Simulation summary

## GaAl7N8 (space group Cm, #8), Ga-site Ca (Ca_{Ga}), alloy with ordered site occupancies
r2SCAN results
Bader charge of the Ca atom (defect charge -1): 1.41 e

## luzonite Ga3AlAs4 (space group P-43m, #215), Ga-site Ca (Ca_{Ga}), alloy with ordered site occupancies
r2SCAN results
Bader charge of the Ca atom (defect charge 0): 1.41 e
Bader charge of the Ca atom (defect charge -1): 1.40 e